Computed values

Q: What does transition-state theory on r2SCAN+rVV10 give for an isolated Ir adatom at the B-type step (triangular microfacet) on Ag(111) (remark: this method missed its lab check on barriers; the adatom is metastable, as it's lower once it enters or rearranges the surface; functionals disagree on its spin; the prefactor is assumed, and may be tenfold off; only a scale, as the barrier is under 3 kT)?
A: The per-path rate constant for interlayer exchange down the step at 25 °C is 1.2e+12 s⁻¹, the per-path rate constant for interlayer exchange down the step at 100 °C is 1.2e+12 s⁻¹, the per-path rate constant for interlayer exchange down the step at 250 °C is 1.2e+12 s⁻¹ and the per-path rate constant for interlayer exchange down the step at 400 °C is 1.2e+12 s⁻¹.

Task: estimate the optB88-vdW//rev-vdW-DF2 result for the reaction TiO(CH3CH(CH3)O)3* → TiO(CH3CH(CH3)O)2* + CH3CH(CH3)O* on N/Ti-terminated TiN(100) (remark: this method puts whole depositions too far uphill).
Answer: reaction energy for separately adsorbed reactants and products 0.98 eV

Q: What does r2SCAN ΔSCF on HSE06 geometries give for an O atom (bonded to 3 Hf at 2.09 to 2.17 Å; 4.8 Å from the defect's centre; 3.3 Å into the amorphous HfO2 from the SiO2/HfO2 interface nearest the channel's upper face) at an O vacancy (charge 0; 2.7 Å into the amorphous HfO2 from the SiO2/HfO2 interface nearest the channel's upper face) in a stack of HfO2/SiO2 on Si(001) (remark: atoms' shifts narrowly missed their lab check; one small model of the interface; includes this model's interface dipole)?
A: The O 1s XPS peak shift on the binding-energy scale, measured from the mean position inside the defect-free amorphous SiO2 covering the top of the channel is -1.64 eV.

Q: What does HSE06 hybrid DFT give for Sn at an interstitial site in cubic BN (lowest-energy state along the hop path) (remark: a rival form or path lies close; not checked against measurements)?
A: The relaxation volume (charge state +2, electron reservoir at the VBM) is 26.4 Å³ and the relaxation volume in charge state +2 with the Fermi level at the conduction band minimum is 27.5 Å³.

Task: estimate the r2SCAN meta-GGA result for an O atom (bonded to 3 Ga at 1.83 to 2.00 Å) in amorphous In-Ga oxide (In:Ga = 1:1) (defect-free, quenched sample 5) (remark: such values missed their lab check; a learned potential made the glass).
Answer: electric quadrupole coupling constant C_Q of the O-17 nucleus 5.21 MHz and ηQ 0.54

Task: estimate the rev-vdW-DF2 result for the reaction Zr(N(CH3)2)3Cp(g) + 13/2 Al(CH3)3(g) → ZrAl3(s) + 7/2 Al(CH3)2Cp(g) + 3 CH3NCH2(g) + 14 H2(g) (remark: this method missed its lab check, putting depositions too far uphill).
Answer: reaction energy (electronic) 9.79 eV, Gibbs reaction energy at 200 °C, all gases at 1 bar each 1.33 eV, Gibbs reaction energy at 300 °C, all gases at 1 bar each 0.05 eV and Gibbs reaction energy at 400 °C, all gases at 1 bar each -1.26 eV

Task: estimate the HSE06 on r2SCAN geometries result for an In atom (neighbours O at 2.05, 2.10, 2.14, 2.40 and 2.49 Å; nearest metal Ga at 3.15 Å; 2.13 Å from the defect) at an O vacancy holding one H (charge 0; as H on metal; the missing O was bonded to 2 In and 2 Ga; nearest metals Ga at 2.0 Å, In at 2.1 Å, Ga at 2.2 Å, In at 2.2 Å and Zn at 3.4 Å) in amorphous indium gallium zinc oxide with an atomic ratio of In:Ga:Zn = 2:3:1 (remark: not checked against measurements; a learned potential made the glass; it may ionize in a larger cell; this method's Ga and In couplings were 30 to 70% too small in two measured radicals; the isotropic part lacks core polarization; this form is never the stable one in HSE06).
Answer: ¹¹⁵In isotropic hyperfine coupling constant 743 MHz, principal ¹¹⁵In hyperfine coupling constant of least magnitude 728 MHz, principal hyperfine parameter Aii of ¹¹⁵In (second largest in magnitude) 730 MHz and largest-magnitude principal value of the ¹¹⁵In hyperfine tensor 771 MHz

Q: What does RPBE on rescaled PBEsol geometries give for a free-standing 0.87 nm diameter [110] nanowire of Co (Fm-3m) (14 atoms/cell) (remark: not checked against measurements)?
A: The per-atom excess energy E_exc vs. bulk (0 K) is 0.666 eV/atom and the surface excess energy based on nominal area at 0 K is 2.13 J/m2.

Q: What does r2SCAN-D4/SMD//B3LYP-D4 give for the solution reaction H2O2 + Si(OH)3(OGe(OH)3) → Si(OH)3(OOH) + Ge(OH)4 (solvent: water) (pure water as a continuum only, non-dissociated solutes at 1 mol/L) (remark: checked against only a few measurements)?
A: The reaction free energy at 25 °C is 16.4 kJ/mol.

Q: What does RPBE on r2SCAN geometries give for an extra Zr atom in amorphous Ru80P20 (relaxed from the largest voids, mean over sites) (remark: the same calculation in r2SCAN missed its lab check; a learned potential made the glass; other atoms move most in some hops; single hops understate the barrier to diffusion)?
A: The min Em (single hop) is 2.03 eV.

Q: What does G0W0@ωB97X-D3(BJ)//ωB97X-D3(BJ) give for gaseous MoO2 (name: molybdenum dioxide) (remark: not checked against measurements)?
A: The vertical ionization energy from occupied level 7 (counted from the HOMO, degenerate levels as one) is 12.7 eV, the vertical ionization energy from occupied level 8 (counted from the HOMO, degenerate levels as one) is 13.0 eV, the vertical ionization energy from occupied level 9 (counted from the HOMO, degenerate levels as one) is 13.4 eV, the vertical ionization energy from occupied level 10 (counted from the HOMO, degenerate levels as one) is 13.5 eV, the vertical ionization energy from occupied level 11 (counted from the HOMO, degenerate levels as one) is 13.9 eV and the vertical ionization energy from occupied level 12 (counted from the HOMO, degenerate levels as one) is 14.1 eV.

Task: estimate the r2SCAN+rVV10 result for SnS2 (P-3m1) (1T, tension along [10-10], other stresses relaxed) (remark: past the first instability in r2SCAN+rVV10).
Answer: min. phonon freq. (15% tensile strain, small-supercell q-points, excl. Γ acoustic modes, imaginary if < 0) -1.94 THz

Q: What does HSE06 hybrid DFT give for Ir replacing B in Al7BN8 (Cm) (alloy with an ordered atomic arrangement)?
A: The distance between Ir and its nearest neighbor N in the -4 charge state is 2.20 angstrom and the off-centre displacement of the Ir atom at charge -4 is 0.76 angstrom.

Task: estimate the HSE06 hybrid DFT result for Li at an interstitial site next to B replacing Si in α-quartz SiO2 (P3221) (charge -1, spin 1/2, about C1 symmetry, nucleus: B with 4 O at 1.43 to 1.50 Å and 1 Li at 2.42 Å, part of the defect, 4.84 Å from the atom with the most spin) (remark: this charge is never the stable one).
Answer: ¹¹B quadrupolar coupling constant CQ -0.67 MHz, quadrupolar asymmetry parameter ηQ 0.65 and integrated spin magnetization in the atom's Voronoi volume 0.000 electrons

Task: estimate the rev-vdW-DF2 result for an ordered monolayer of the phosphonic acid C6H6F9O3P (R-PO(OH)2 → RPO3H* + H*, R = 1H,1H,2H,2H-perfluorohexyl, H* on a surface anion) on bare GaN(10-10) (2.43 molecules per nm², 2 per cell) (remark: protons moved, so the layer isn't quite the equation's product).
Answer: number of tail bonds in the gauche conformation 0 per cell, mean number of surface anchoring bonds 2 per molecule and average O–Ga bond length (molecule–surface) 1.85 angstrom

Q: What does ωB97M-V/SMD//B3LYP-D4 give for the aqueous cleavage of the Si-O bond of Si(OH)3-OH by acetic acid (with 3 extra explicit water molecules and 1 M etchant, via an associative route) (remark: this method missed its lab check)?
A: The ΔG(INT) vs. separated reactants (adduct, 25 °C) is 51.0 kJ/mol.